First-principles data

At the DFT (r2SCAN) level, hexagonal LaPdSn intermetallic [P6̄2m] shows a N(EF) with SOC of 0.25 per eV per atom.
According to DFT (r2SCAN), MgZnSeS [R3m] has a mean Bader atomic volume of magnesium of 6.5 Å3, a mean Bader atomic volume of zinc of 14.4 Å3, a mean Bader atomic volume of selenium of 34.5 Å3 and a mean Bader atomic volume of sulfur of 35.8 Å3.